First-principles data

Calculations on MnZr$_3$ (Immm) with r2SCAN meta-GGA yield an average Bader volume of Zr of 20.9 Å^3 and an average Bader volume of Mn of 22.8 Å^3.

Calculations on CsCdS$_3$C$_3$N$_3$ (P2$_1$/c) with r2SCAN meta-GGA yield an average Bader volume of Cs of 39.3 Å^3, an average Bader volume of Cd of 16.1 Å^3, an average Bader volume of C of 11.5 Å^3, an average Bader volume of N of 20.0 Å^3 and an average Bader volume of S of 30.9 Å^3.

Calculations on MgBeSn2As4 (I-4) with r2SCAN+rVV10 yield an average Bader volume of Mg of 6.9 Å^3, an average Bader volume of Be of 2.8 Å^3, an average Bader volume of Sn of 24.6 Å^3 and an average Bader volume of As of 34.4 Å^3.

Calculations on Sn$_4$Cu$_3$NiSr$_2$ (P$\bar{4}$m2) with r2SCAN meta-GGA yield an average Bader volume of Sr of 19.3 Å^3, an average Bader volume of Ni of 17.9 Å^3, an average Bader volume of Cu of 18.4 Å^3 and an average Bader volume of Sn of 26.6 Å^3.